TaZnO₃F (P1̄), O-on-F antisite (O_{F}), at the chemical potential limit most favorable to the defect
functional: r²SCAN with HSE06 band edges
remark: further charges may be stable
ΔHf (EF = E_VBM + Eg/2): 0.45 eV

Y₂CaO₄ (Cmcm), interstitial O (Oᵢ), at the chemical potential limit most favorable to the defect
functional: r²SCAN with HSE06 band edges
ΔHf (EF = E_VBM + Eg/2): 2.00 eV